First-principles data

ωB97M-V//ωB97X-D3(BJ) predicts that GeH2(SiH3)⁻(g) → GeH2(g) + SiH3⁻(g) (remark: not checked against measurements) has a dissociation energy at 0 K of 2.57 eV.

ωB97M-V//ωB97X-D3(BJ) gives the gas-phase dissociation GeMe3(CH2tBu)⁺ → GeMe2(CH2tBu)⁺ + CH3 (remark: not checked against measurements) a dissociation energy at 0 K of 0.93 eV.

ωB97M-V//ωB97X-D3(BJ) predicts that loss of neutral SH from Te(SH)2⁻ to form Te(SH)⁻ in the gas phase (remark: not checked against measurements) has a dissociation energy at 0 K of 1.53 eV.

ωB97M-V//ωB97X-D3(BJ) gives removal of one neutral chlorine atom from gaseous LaCl2⁻ to leave LaCl⁻ (remark: not checked against measurements) a dissociation energy at 0 K of 5.57 eV.